formula & space group & case & functional & remark & log10 of the vacancies per host atom needed to trap half of the S (100 °C) & log10 of the vacancies per host atom needed to trap half of the S (400 °C) & log10 of the vacancies per host atom needed to trap half of the S (800 °C) \\
\hline
NiSi & Pnma & S trapped at a vacancy of Ni & r2SCAN & not checked against measurements & -28.4 & -15.9 & -10.1 \\